Simulation summary

α-cristobalite SiO2(101) with 4.9 OCH3 per nm², MoCl5 adsorbed, 1.63 nm² cell / r2SCAN+rVV10 / d(Mo_ads–O_surf), shortest 2.25 Å / maximum relative elongation of the molecule's Mo–Cl bonds on adsorption 3 % / sum of the Bader net atomic charges over the adsorbed molecule -0.11 e
OH-terminated monoclinic HfO2(-111) (2.3 terminal and 2.3 bridging OH nm⁻²), MoCl5 adsorbed, 1.31 nm² cell / r2SCAN+rVV10 (remark: includes a rearrangement of the surface) / d(Mo_ads–O_surf), shortest 1.80 Å / d(Cl_ads–Hf_surf), shortest 2.57 Å / d(Cl_ads–H_surf), shortest 2.39 Å / maximum relative elongation of the molecule's Mo–Cl bonds on adsorption 17 % / sum of the Bader net atomic charges over the adsorbed molecule -0.45 e